Computed values

| Crystal | Symmetry | System | Theory | Remark | Result |
|---|---|---|---|---|---|
| a-GaZnO (Ga:Zn = 5:1) | - | O atom (bonded to 3 Ga; 2.90 Å from the defect) at interstitial H (charge +1; as a hydroxyl; nearest metals Ga at 2.5 Å, Zn at 2.6 Å, Ga at 2.8 Å, Ga at 3.4 Å and Zn at 3.5 Å) | HSE06 on r²SCAN geometries | such values missed their lab check; a learned potential made the glass; includes a lasting rearrangement of the glass | quadrupole coupling C_Q of ¹⁷O 6.55 MHz |
| GB diffusion of self-interstitial Al in CsCl-type IrAl along the symmetric Σ5 (310) boundary with tilt axis [001] | - | - | DFT (r2SCAN) | not checked against measurements | migration barrier (along [001]) 1.30 eV |
| the gas-phase reaction Nb(iBu)Cl4 → NbCl4 + iBu | - | - | PBE0-D3(BJ) | - | Nb-C distance to the leaving ligand in the reactant 2.146 Å; total Wiberg-Mayer bond order to the leaving ligand 0.88; relaxed force constant of the bond that breaks 184 N/m; Bader charge on the leaving ligand in the reactant -0.21 e; electronic dissociation energy to unrelaxed fragments 268 kJ/mol |
| monoclinic hafnia | No. 14 | Ru_Hf center, charge +2, spin 1, about C1 symmetry, nucleus: O with 1 Ru at 1.98 Å and 2 Hf at 2.11 Å, 1.98 Å from the atom with the most spin | PBEsol on HSE06 geometries | - | isotropic ¹⁷O hyperfine coupling a -3.87 MHz; axial ¹⁷O hyperfine coupling b (A∥ = a + 2b) -4.28 MHz; quadrupole coupling eQVzz/h of ¹⁷O -5.70 MHz; net spin on the atom (in its Voronoi cell) 0.055 electrons |
| NbI₅(ads) on NbSi₂(101̄2) with Si termination | - | - | optB88-vdW//rev-vdW-DF2 | the same calculation in rev-vdW-DF2 missed its lab check; some starts fell apart, so it may be short-lived | adsorption energy (negative if bound) -3.32 eV; formation energy (against Nb(s), HI(g) and H2(g)) -6.94 eV |
| the aqueous cleavage of the Ti-N bond of Ti(OH)3-NH2 (a cluster model of the oxidised surface of a nitride of Ti) by HF with H3O⁺ | - | 3 further explicit waters, etchant at 1 mol/L, its parts already together, a path on which the metal first binds the new group | ωB97M-V/SMD//B3LYP-D4 | this method missed its lab check; the metal has fewer neighbors than in many solids, so may react far more easily than its film; the metal may hold too few waters; ωB97M-V's barriers on metals are below measured ones | Gibbs energy barrier at 25 °C (largest rise from the reactants or any minimum reached first) 43.3 kJ/mol; log10 of the Eyring rate per bond in s⁻¹ (25 °C, 1 mol/L of preassociated etchant) 5.2 |
| aqueous cleavage of the B-N bond of B(OH)2-NHB(NH2)2 (a cluster model of boron nitride) by OH⁻ | - | 3 further explicit waters, etchant at 1 mol/L, associative path | DLPNO-CCSD(T)/CBS//B3LYP-D4 plus ωB97M-V/SMD solvation | this method missed its lab check | Gibbs energy of the reactant complex relative to the separated reactants (25 °C) 1.0 kJ/mol; Gibbs energy of the first transition state relative to the separated reactants (B-O forms and H transfer, 25 °C) 68.4 kJ/mol; Gibbs energy of the first intermediate relative to the separated reactants (adduct, 25 °C) 24.1 kJ/mol; Gibbs energy of the second transition state relative to the separated reactants (H transfer, 25 °C) 43.2 kJ/mol; Gibbs energy of the second intermediate relative to the separated reactants (adduct, 25 °C) 29.9 kJ/mol; Gibbs energy of the third transition state relative to the separated reactants (B-N breaks, 25 °C) 42.5 kJ/mol |
| H interstitial in amorphous Ga-Zn-O (Ga:Zn = 1:5) | - | - | DD-PBE0 | a learned potential made the glass; the activation energy is too high, to judge by measurements | standard deviation over samples of the long-range migration barrier from the deepest site (charge +1) 0.19 eV |
| extra carbon atom in an interstitial position near the SiO₂/SiC(112̄0) boundary (4H polytype) | - | 0.9 Å into the amorphous SiO2 from interface 1, bonded to 1 C + 1 O at charge +2, bonded to 1 O at charge -2 | TASK | one site in one model; a metastable level in HSE06; includes a wider rearrangement of the stack; the defect moves or rebonds away from this site; not converged with the cell's size; its depth differs with its charge; the same calculation in HSE06 missed its lab check | transition level above valence band of 4H-SiC (0/-1) 2.95 eV; transition level above valence band of 4H-SiC (-1/-2) 2.11 eV |
| cyclic CH(CH₃)CH₂CH₂CH₂CH₂ adsorbed on the Ru(0001) surface | - | - | optB88-vdW//rev-vdW-DF2 | the same calculation in rev-vdW-DF2 missed its lab check on binding energies | harmonic free energy of adsorption at 10 Pa (200 °C) 0.34 eV; harmonic free energy of adsorption at 10 Pa (300 °C) 0.60 eV; harmonic free energy of adsorption at 10 Pa (400 °C) 0.85 eV |
| one Cr adatom on free-standing graphene with a ring vacancy, i.e. six atoms of one hexagon missing | - | - | rev-vdW-DF2 on r²SCAN+rVV10 geometries | the same calculation in r2SCAN+rVV10 missed its lab check | binding energy (at its deepest site, against the free atom, positive if bound) 6.81 eV; energy relative to an adatom on the pristine sheet (at its deepest site) -6.40 eV |
| a-TiO₂ with an OH site density of 4.1 sites/nm² | - | reaction O-H* + Hf(NMe2)4 → O-Hf(NMe2)3* + HNMe2 (Hf(NMe2)4 = tetrakis(dimethylamido)hafnium) at a full inhibitor layer of 3-hexyne (bound by hexyne + H* → C6H11*; 2.7 per nm²), less one molecule per cell,, 1.46 nm² cell, gas at 10 Pa | transition-state theory on HSE06-D3(BJ)//r²SCAN+rVV10 | not checked against measurements; from a constrained structure, not a true saddle; one patch of a glass that a learned potential made; the separated products may be too high; the top may be a constrained point on the way into the layer; with estimated vibrations | log10 of the net rate per site in s⁻¹, ignoring competing reactions (150 °C) 2.0; log10 of the net rate per site in s⁻¹, ignoring competing reactions (250 °C) 1.0; log10 of the net rate per site in s⁻¹, ignoring competing reactions (350 °C) 0.3 |
| bare RuAl(110) | - | B atom (bonded to 3 H, and to 2 Ru and Al of the surface) of intact adsorbed BH3, coverage 1.00 per nm² | PBEsol ΔSCF on r²SCAN+rVV10 geometries | not checked against measurements; partly dissociated, with a bond stretched by over 18% | core-level B 1s binding-energy shift (relative to B bonded to 3 H in gaseous BH3, after adding the adsorbate-free surface's work function) -4.28 eV |
| gaseous PbBr2 | - | name: lead dibromide | PBE0-D3(BJ)//ωB97X-D3(BJ) | not checked against measurements | vertical ionization energy 9.60 eV; adiabatic ionization energy 9.23 eV; vertical electron affinity 1.59 eV; adiabatic electron affinity 1.84 eV; anion vertical detachment energy 1.96 eV |
| CHCHCHCCHCO* dissociation to CCHCHCCHCO* + H* at the (111) surface of iridium | - | - | harmonic transition-state theory on rev-vdW-DF2 | this method missed its lab check on barriers | log10 of the forward rate constant in s⁻¹ (200 °C) 9.4; log10 of the forward rate constant in s⁻¹ (300 °C) 10.2; log10 of the forward rate constant in s⁻¹ (400 °C) 10.8; log10 of the backward rate constant in s⁻¹ (300 °C, per site at unit coverages) 8.7 |
| C (carbon) | No. 227 | Nᵢ center, charge 0, spin 1/2, about C2v symmetry, nucleus: C with 4 C at 1.56 to 1.60 Å, 2.54 Å from the atom with the most spin, mean of 2 alike | DD-PBE0 on HSE06 geometries | - | isotropic ¹³C hyperfine coupling a 9.39 MHz; axial ¹³C hyperfine coupling b (A∥ = a + 2b) 0.99 MHz; net spin on the atom (in its Voronoi cell) 0.008 electrons |
| wurtzite AlN with 12.5% Be and 12.5% Zr on the cation sublattice | - | stress-free, one quasi-random Al36Be6Zr6N48 cell, single domain | r²SCAN+rVV10 | this method missed its lab check; linear only in small strains | piezoelectric constant d31 -3.2 pm/V; piezoelectric constant d15 -2.1 pm/V |
| aqueous-phase F⁻ attack that cleaves the Si–N bond of the SiN_x model cluster Si(OH)₃-NH₂ | - | 4 further explicit waters, etchant at 1 mol/L, associative path | ωB97M-V/SMD//B3LYP-D4 | this method missed its lab check | Gibbs energy of the reactant complex relative to the separated reactants (25 °C) 11.0 kJ/mol; Gibbs energy of the first transition state relative to the separated reactants (Si-F forms, 25 °C) 39.8 kJ/mol; Gibbs energy of the first intermediate relative to the separated reactants (adduct, 25 °C) 24.4 kJ/mol; Gibbs energy of the second transition state relative to the separated reactants (H transfer, 25 °C) 40.5 kJ/mol; Gibbs energy of the second intermediate relative to the separated reactants (adduct, 25 °C) 17.5 kJ/mol; Gibbs energy of the third transition state relative to the separated reactants (H transfer, 25 °C) 19.0 kJ/mol |
| gaseous In(NMe2)2 | - | name: bis(dimethylamido)indium | ωB97M-V//ωB97X-D3(BJ) | not checked against measurements; a ground state's spin is unsure | adiabatic ionization energy 6.37 eV |
| amorphous In-Ga-Zn-O (In:Ga:Zn = 4:2:3) | - | O atom (bonded to 1 In, 1 Ga and 1 Zn; 3.03 Å from the defect) at interstitial H (charge -1; as a hydroxyl; nearest metals Zn at 2.7 Å, Ga at 2.7 Å, Zn at 2.7 Å, In at 2.8 Å and In at 3.0 Å) | HSE06 on r²SCAN geometries | such values missed their lab check; a learned potential made the glass; metals trap two of the electrons, and in HSE06 such forms are almost never as stable as charge +1; includes a lasting rearrangement of the glass | quadrupole coupling C_Q of ¹⁷O 5.49 MHz |
| dissociation step *Ti(CH₃)(NH)Cl₃ → *Ti(CH₃)Cl₃ + *NH on the (100) facet of TiN terminated by both N and Ti | - | - | harmonic transition-state theory on r²SCAN+rVV10//rev-vdW-DF2 | the same calculation in rev-vdW-DF2 missed its lab check on barriers; the barrier may be too low, as DFT didn't follow the whole path | log10 of the forward rate constant in s⁻¹ (200 °C) -10.1; log10 of the forward rate constant in s⁻¹ (300 °C) -6.3; log10 of the forward rate constant in s⁻¹ (400 °C) -3.5; log10 of the backward rate constant in s⁻¹ (300 °C, per site at unit coverages) -1.2 |
| alpha-cristobalite SiO₂ (101) surface, single silanol coverage 4.9 /nm² | - | reaction O-MoCl3(OH)* + H2O → O-MoCl2(OH)2* + HCl (co-reactant's ligand exchange; following O-H* + MoCl5 → O-MoCl4* + HCl and then O-MoCl4* + H2O → O-MoCl3(OH)* + HCl; the grafted Mo is bonded to one O of the surface), 1.63 nm² cell | r²SCAN+rVV10 | - | zero-point correction to the activation barrier (from the adsorbed state) -0.11 eV; zero-point correction to the transition-state energy (relative to the separated reactants) -0.01 eV; zero-point correction to the adsorption energy before reaction 0.10 eV; zero-point correction to the reaction energy (from the separated reactants to the separated products) -0.05 eV |
| (0001) facet of LaF₃ | - | ligand transfer F* + SiCl2(CH3)2 → Cl* + SiFCl(CH3)2, which hands Cl to a top La atom (originally bonded to 9 F), 1.33 nm² cell | RPBE//r²SCAN+rVV10 | r2SCAN+rVV10 missed its lab check on barriers; other bonds change too | activation barrier (from the adsorbed state) 0.89 eV; transition-state energy (relative to the separated reactants) 1.16 eV; reverse barrier (from the adsorbed products) 1.30 eV; overall barrier (largest rise from any state to a later one, desorption included) 1.16 eV |
| a-InGaO (In:Ga = 2:1) | - | In atom (bonded to 6 O; 3.77 Å from the defect) at an O vacancy (charge +2; the missing O was bonded to 2 In and 1 Ga; nearest metals Ga at 1.8 Å, In at 2.5 Å, In at 2.6 Å, In at 2.9 Å and In at 3.4 Å) | HSE06 on r²SCAN geometries | such values missed their lab check, which had only other elements; a learned potential made the glass; includes a lasting rearrangement of the glass | quadrupole coupling C_Q of ¹¹⁵In -175 MHz |